DFT results

When the reaction Co(Me2amd)2* → Co vacancy + Co(Me2amd)2(g) (Me2amd = N,N'-dimethylacetamidinate) at a top Co atom (originally bonded to 5 Cl) on CoCl2(10-14) (1.49 nm² cell) is calculated with RPBE//r2SCAN+rVV10 (remark: not checked against measurements; another spin state is close in energy; its electronic state is in doubt), the energy cost of releasing the etch product from the surface into the gas phase is -0.49 eV. When the reaction Ga(CH3)3* → Ga vacancy + Ga(CH3)3(g) at a top Ga atom (originally bonded to 6 F) on sixfold-coordinated site on GaF3(01-12) (surface area of 2.01 nm² per cell) is calculated with RPBE//r2SCAN+rVV10 (remark: not checked against measurements; a state may be metastable), the energy cost of releasing the etch product from the surface into the gas phase is 0.79 eV. We ran r2SCAN+rVV10 on the reaction Zr(dmae)2* + 2 F* → Zr vacancy + ZrF2(dmae)2(g) (dmae = 2-dimethylaminoethoxide) at a top Zr atom (originally bonded to 6 F) on ZrF4(100) in the β phase (surface area of 1.54 nm² per cell) (remark: not checked against measurements; a state may be metastable) and found that its energy cost of releasing the etch product from the surface into the gas phase is 4.11 eV. We ran HSE06-D3(BJ)//r2SCAN+rVV10 on the reaction Cu(CNCH3)2* + Cl* → Cu vacancy + CuCl(CNCH3)2(g) at a top Cu atom (originally bonded to 3 Cl) on (110) CuCl surface (surface area of 1.60 nm² per cell) (remark: not checked against measurements; the whole slab distorted, so it may not be the real surface) and found that its energy cost of releasing the etch product from the surface into the gas phase is 2.68 eV. When the reaction Zr(HCOO)2* + 2 F* → Zr vacancy + ZrF2(HCOO)2(g) at a top Zr atom (originally bonded to 6 F) on β-ZrF4(100) (1.54 nm² cell) is calculated with ωB97M-V//r2SCAN+rVV10 (remark: not checked against measurements), the energy cost of releasing the etch product from the surface into the gas phase is 4.47 eV. When the reaction Ni(SMe2)* + 2 Cl* → Ni vacancy + NiCl2(SMe2)(g) at a top Ni atom (originally bonded to 5 Cl) on (10-14) NiCl2 surface (surface area of 1.44 nm² per cell) is calculated with r2SCAN+rVV10 (remark: not checked against measurements), the energy cost of releasing the etch product from the surface into the gas phase is 3.35 eV. When the reaction AlBr* + 2 F* → Al vacancy + AlF2Br(g) at a top Al atom (originally bonded to 5 F) on 5-fold site of α-AlF3(01-12) (surface area of 1.92 nm² per cell) is calculated with HSE06-D3(BJ)//r2SCAN+rVV10 (remark: not checked against measurements; a state may be metastable), the energy cost of releasing the etch product from the surface into the gas phase is 4.41 eV. When the reaction Hf(hfac)2* + 2 F* → Hf vacancy + HfF2(hfac)2(g) at a top Hf atom (originally bonded to already come out onto the surface, 6.3 Å from its site, and has 6 F) on fluorinated m-HfO2(-111), F areal density 18.3 × 10¹⁴ cm⁻² (for a reconstructed variant of the surface, lateral cell area 1.31 nm²) is calculated with r2SCAN+rVV10 (remark: not checked against measurements; crowded by its periodic images; the surface has many rebuilt forms, and lower ones may exist; the surface is metastable, as it has a lower form), the energy cost of releasing the etch product from the surface into the gas phase is 3.82 eV. When the reaction Al(hfac)* + 2 F* → Al vacancy + AlF2(hfac)(g) at a top Al atom (originally bonded to 3 O and 3 F) on fluorinated α-Al2O3(0001), with 15.3 F per nm² (1.37 nm² cell) is calculated with r2SCAN+rVV10 (remark: not checked against measurements; a state may be metastable), the energy cost of releasing the etch product from the surface into the gas phase is 2.23 eV. We ran RPBE//r2SCAN+rVV10 on the reaction Hf(PEt3)2* + 4 Cl* → Hf vacancy + HfCl4(PEt3)2(g) at a top Hf atom (originally bonded to 4 O and 3 Cl) on chlorinated (-111) facet of m-HfO2 carrying 9.2 Cl per square nanometre (surface area of 1.31 nm² per cell) (remark: not checked against measurements; crowded by its periodic images; includes the strain of a crowded layer; may include a rearrangement of the surface) and found that its energy cost of releasing the etch product from the surface into the gas phase is -0.70 eV. We ran ωB97M-V//r2SCAN+rVV10 on the reaction Y(PMe3)* + 3 F* → Y vacancy + YF3(PMe3)(g) at a top Y atom (originally bonded to 8 F) on (010) YF3 surface (surface area of 1.66 nm² per cell) (remark: not checked against measurements) and found that its energy cost of releasing the etch product from the surface into the gas phase is 6.52 eV. When the reaction Ga(hfac)2* + F* → Ga vacancy + GaF(hfac)2(g) at a top Ga atom (originally bonded to 3 F and 2 O) on surface-fluorinated β-Ga2O3(010), 11.6 F nm⁻² (surface area of 1.37 nm² per cell) is calculated with r2SCAN+rVV10 (remark: not checked against measurements; a state may be metastable; the surface is metastable, as it has a lower form), the energy cost of releasing the etch product from the surface into the gas phase is 4.35 eV. We ran rev-vdW-DF2//r2SCAN+rVV10 on the reaction Zn(CF3COO)* + F* → Zn vacancy + ZnF(CF3COO)(g) at a top Zn atom (originally bonded to 4 F and 1 O) on surface-fluorinated wurtzite ZnO(10-10), θ(F) = 11.9 nm⁻² (surface area of 1.34 nm² per cell) (remark: not checked against measurements; the surface is metastable, as it has a lower form) and found that its energy cost of releasing the etch product from the surface into the gas phase is 2.28 eV. We ran HSE06-D3(BJ)//r2SCAN+rVV10 on the reaction Cu(acac)* + H* (on O) → Cu vacancy holding 1 H + Cu(acac)(g) at a top Cu atom (originally bonded to 1 O) on unpassivated Cu2O(111) surface (surface area of 1.24 nm² per cell) (remark: not checked against measurements; its electronic state is in doubt) and found that its energy cost of releasing the etch product from the surface into the gas phase is 3.91 eV. When the reaction HfBr* + 3 F* → Hf vacancy + HfF3Br(g) at a top Hf atom (originally bonded to 6 F) on amorphous HfF4 model (surface area of 1.39 nm² per cell) is calculated with RPBE//r2SCAN+rVV10 (remark: not checked against measurements; one site of one small amorphous model), the energy cost of releasing the etch product from the surface into the gas phase is 0.55 eV. We ran HSE06-D3(BJ)//r2SCAN+rVV10 on the reaction Mg(hfac)2* → Mg vacancy + Mg(hfac)2(g) at a top Mg atom (originally bonded to 5 F) on (110) MgF2 surface (surface area of 1.58 nm² per cell) (remark: not checked against measurements; a state may be metastable) and found that its energy cost of releasing the etch product from the surface into the gas phase is 3.98 eV. We ran rev-vdW-DF2//r2SCAN+rVV10 on the reaction Cu(CH3)2* → Cu vacancy + Cu(CH3)2(g) at a top Cu atom (originally bonded to 4 Cl) on (001) CuCl2 surface (surface area of 1.67 nm² per cell) (remark: not checked against measurements; a lower magnetic state may exist; a state may be metastable; an electron also moves, which the equation doesn't show; its electronic state is in doubt) and found that its energy cost of releasing the etch product from the surface into the gas phase is 3.19 eV. We ran HSE06-D3(BJ)//r2SCAN+rVV10 on the reaction Ag(PMe3)2* + Cl* → Ag vacancy + AgCl(PMe3)2(g) at a top Ag atom (originally bonded to 4 Cl) on (100) AgCl surface (surface area of 1.81 nm² per cell) (remark: not checked against measurements; a state is an ion pair, not a neutral adsorbed molecule; a state may be metastable; the whole slab distorted, so it may not be the real surface) and found that its energy cost of releasing the etch product from the surface into the gas phase is 2.56 eV. We ran rev-vdW-DF2//r2SCAN+rVV10 on the reaction La(py)2* + 3 F* → La vacancy + LaF3(py)2(g) (py = pyridine) at a top La atom (originally bonded to 9 F) on (0001) LaF3 surface (surface area of 1.33 nm² per cell) (remark: not checked against measurements; a state may be metastable) and found that its energy cost of releasing the etch product from the surface into the gas phase is 4.23 eV. We ran r2SCAN+rVV10 on the reaction Sn(CH3COO)4* + 4 H* (on O) → Sn vacancy holding 4 H + Sn(CH3COO)4(g) at a top Sn atom (originally bonded to 5 O) on bare (110) surface of rutile SnO2 (surface area of 1.29 nm² per cell) (remark: not checked against measurements; a state may be metastable; crowded by its periodic images; sensitive to the slab's thickness) and found that its energy cost of releasing the etch product from the surface into the gas phase is 3.52 eV. When the reaction Li(Me2amd)* → Li vacancy + Li(Me2amd)(g) (Me2amd = N,N'-dimethylacetamidinate) at a top Li atom (originally bonded to 5 F) on (100) LiF surface (surface area of 1.18 nm² per cell) is calculated with ωB97M-V//r2SCAN+rVV10 (remark: not checked against measurements), the energy cost of releasing the etch product from the surface into the gas phase is 2.38 eV. When the reaction Zn* + 2 Cl* → Zn vacancy + ZnCl2(g) at a top Zn atom (originally bonded to 4 Cl) on δ-ZnCl2(100) (1.82 nm² cell) is calculated with ωB97M-V//r2SCAN+rVV10 (remark: not checked against measurements), the energy cost of releasing the etch product from the surface into the gas phase is 2.52 eV. When the reaction Ru(HCOO)* → Ru(HCOO)(g) at the added Ru atom (originally bonded to 3 Ru) on Ru(0001) surface with an adatom (surface area of 1.57 nm² per cell) is calculated with RPBE//r2SCAN+rVV10 (remark: not checked against measurements; its electronic state is in doubt), the energy cost of releasing the etch product from the surface into the gas phase is 4.22 eV. We ran ωB97M-V//r2SCAN+rVV10 on the reaction Mg(hfac)2* → Mg vacancy + Mg(hfac)2(g) at a top Mg atom (originally bonded to 5 Cl) on (10-14) MgCl2 surface (surface area of 1.56 nm² per cell) (remark: not checked against measurements) and found that its energy cost of releasing the etch product from the surface into the gas phase is 2.35 eV. We ran RPBE//r2SCAN+rVV10 on the reaction Ca(NH3)* + 2 F* → Ca vacancy + CaF2(NH3)(g) at a top Ca atom (originally bonded to 7 F) on (111) CaF2 surface (surface area of 1.52 nm² per cell) (remark: not checked against measurements) and found that its energy cost of releasing the etch product from the surface into the gas phase is 4.29 eV. When the reaction TiCl3* + F* → Ti vacancy + TiFCl3(g) at a top Ti atom (originally bonded to 4 O and 2 F) on fluorinated anatase TiO2(101), with 10.3 F per nm² (1.16 nm² cell) is calculated with r2SCAN+rVV10 (remark: not checked against measurements; a state may be metastable), the energy cost of releasing the etch product from the surface into the gas phase is 2.15 eV. When the reaction Sr* + 2 F* → Sr vacancy + SrF2(g) at a top Sr atom (originally bonded to 7 F) on (111) SrF2 surface (surface area of 1.29 nm² per cell) is calculated with HSE06-D3(BJ)//r2SCAN+rVV10 (remark: not checked against measurements), the energy cost of releasing the etch product from the surface into the gas phase is 6.65 eV. We ran r2SCAN+rVV10 on the reaction Al(hfac)* + 2 F* → Al vacancy + AlF2(hfac)(g) at a top Al atom (originally bonded to 4 F and 2 O) on amorphous AlOF model (for a reconstructed variant of the surface, lateral cell area 1.39 nm²) (remark: not checked against measurements; a state may be metastable; one site of one small amorphous model) and found that its energy cost of releasing the etch product from the surface into the gas phase is 4.98 eV. We ran rev-vdW-DF2//r2SCAN+rVV10 on the reaction Zr(OCH3)* + 3 F* → Zr vacancy + ZrF3(OCH3)(g) at a top Zr atom (originally bonded to already come out onto the surface, 6.4 Å from its site, and has 6 F) on fluorinated m-ZrO2(-111), F areal density 18.0 × 10¹⁴ cm⁻² (for a reconstructed variant of the surface, lateral cell area 1.33 nm²) (remark: not checked against measurements; includes a rearrangement of the surface; the surface has many rebuilt forms, and lower ones may exist; the surface is metastable, as it has a lower form) and found that its energy cost of releasing the etch product from the surface into the gas phase is 1.89 eV.